crystal, symmetry, theory, B0 [GPa]
Sn2GeSiO8, C2/m, rigid-ion Morse (force field), 253